{"compound": "tetragonal BaNi2As2", "space_group": "I4/mmm", "method": "r2SCAN meta-GGA", "spectral position of the reflectivity minimum [nm]": 400, "reflectance at the dip [%]": 27}
{"compound": "La4SSbTe2", "space_group": "P2/m, No. 10", "method": "r2SCAN+rVV10", "ε′(633 nm)": 4.4, "imaginary part of the dielectric constant at a wavelength of 633 nm": 3.5}
{"compound": "LaZr3", "space_group": "P4/mmm", "method": "r2SCAN meta-GGA", "atomic volume [A^3/atom]": 26.2}
{"compound": "NS2Sc4", "space_group": "Cmmm, No. 65", "method": "r2SCAN meta-GGA", "absorption cross section per particle volume (C_abs/V) for a small sphere immersed in water, 400 to 700 nm [μm²/μm³]": 28, "absorption cross section per particle volume (C_abs/V) for a small sphere immersed in water, 700 to 1350 nm [μm²/μm³]": 8.3}
{"compound": "FKO4SSn", "space_group": "P-1, No. 2", "method": "r2SCAN meta-GGA", "C45 [GPa]": 0.7, "C46 [GPa]": -3.6, "C56 [GPa]": 2.4}
{"compound": "tetragonal BLiO2", "method": "r2SCAN meta-GGA", "Pugh's ratio B/G": 1.43, "longitudinal elastic wave velocity (v_l) [km s⁻¹]": 10.7, "sound velocity v_T (shear mode) [km s⁻¹]": 6.46, "Debye velocity [km s⁻¹]": 7.14, "Debye temperature T_D [K]": 1104, "κ_L,min [W m-1 K-1]": 3.6}
{"compound": "C28H28P6", "space_group": "P-1", "method": "r2SCAN+rVV10 shifted to the HSE06 gap", "589 nm refractive index along an indicatrix axis inclined at 24° to b": 1.87, "n (λ = 589 nm, E at 30° to c)": 1.99, "n (λ = 589 nm, E nearly ⊥ bc)": 2.10}
{"compound": "F22O2SnZr6", "space_group": "P63mc, No. 186", "method": "r2SCAN meta-GGA", "bulk modulus B [GPa]": 118}